First-principles data

## the transition state of the gas-phase abstraction Nb(CH3)3Cl2 + CH3 → Nb(CH3)3Cl + CH3Cl, doublet path
ωB97X-D3(BJ) results
Nb-Cl distance (breaking bond): 2.35 Å
Nb-Cl Mayer bond order (breaking bond): 0.96
C-Cl distance (forming bond): 2.21 Å
C-Cl Mayer bond order (forming bond): 0.41